{"formula": "Ba₃Lu₄O₉", "sg": "R3, #146", "xc": "an optimally tuned hybrid (PBE-based)", "tuned percentage of short-range HF exchange [%]": 25.8, "spread Ω of the Wannier function used in the optimal tuning [Å²]": 1.66}